Calculated properties

1. amorphous InGaO_x (In/Ga = 3/1), In atom (bonded to 5 O at 2.05 to 2.26 Å), defect-free, quenched sample 8: r2SCAN (remark: such values missed their lab check, which had only other elements; a learned potential made the glass) ¹¹⁵In quadrupolar coupling constant C_Q -115 MHz, EFG asymmetry parameter η 0.18
2. Ge(001)-2×1 surface without adsorbates, band of the antisymmetric Ge-H stretch of GeH3 bonded to Ge (2 modes per cell) at the reacting site after the step GeH4(g) → GeH3* + H* (at the two atoms of one dimer (bare Ge and bare Ge)), 2.6 nm² cell: r2SCAN+rVV10 (remark: not checked against measurements; the product may have lower forms) IR intensity per cell with the field normal to the surface 16 km/mol
3. the gas-phase dissociative electron attachment e⁻ + Te(NEt2)(OH) → Te(OH) + NEt2⁻: ωB97M-V//ωB97X-D3(BJ) (remark: not checked against measurements) thermodynamic energy threshold E_thr at 0 K 1.26 eV
4. aminated monoclinic HfO2(001), with 3.8 bridging NH2 and 3.8 bridging OH per nm², then modified (added HF: 0.9 per nm²), recoil ejection of Hf(NH3) from the surface, kick along the outward normal to the group Hf(NH3) as a whole, which has 5 Hf-O and 1 Hf-F bonds to the surface and whose Hf lies 2.72 Å below the highest atom, 1.06 nm² cell at 0 K, one trajectory after a recoil of 19.27 eV: r2SCAN molecular dynamics (remark: may be off, as the trajectory didn't conserve energy well) potential energy change ΔV at 130.3 fs along the trajectory 11.83 eV, potential energy change ΔV at 161.8 fs along the trajectory 11.98 eV, potential energy change ΔV at 196.3 fs along the trajectory 13.21 eV, potential energy change ΔV at 241.3 fs along the trajectory 14.47 eV, potential energy change ΔV at 292.3 fs along the trajectory 15.15 eV, potential energy change ΔV at 347.8 fs along the trajectory 13.06 eV